compound, symmetry, case, theory, heat of formation [eV atom⁻¹], expt.
rhombohedral Ba₂O₉SrY₄, R3, -, BEEF-vdW, -3.28, -
orthorhombic BrCs₂I₃Mg, Immm, -, r²SCAN+rVV10, -1.65, -
hexagonal Bi₅HfLa₃, P6₃/mcm, -, r²SCAN+rVV10, -0.99, -
monoclinic C₂CsN₂Ni, C2/m, -, r2SCAN, 0.03, -
CsMnF4, P4/mbm, -, r²SCAN+U+rVV10, -2.97, -
YIr2P2, P4/nmm, -, r2SCAN, -1.10, -
U4Os7Be6, Im-3m, -, r2SCAN, -0.16, -
vacancy-ordered double perovskite cesium hexachloroplatinate(IV), -, -, r2SCAN, -1.52, -
tetragonal BiCa₂H, I4̄2d, spin-unpolarized, PBE, -0.59, -
B1 cerium monophosphide, -, -, PBE, -1.52, -
rhombohedral nickelous oxide (NiO), R3̄m, -, r²SCAN+U, -1.22, NiO (Fm-3m): formation enthalpy -57.5 kcal/mol (298 K)
monoclinic MnN₂Ti, P2/c, -, r2SCAN, -1.20, -